First-principles data

1. InAlSe2 [I4/mcm]: r2SCAN+rVV10 (remark: the crystal is unstable) ΔE for loss of solid elemental Se 1.57 eV per Se atom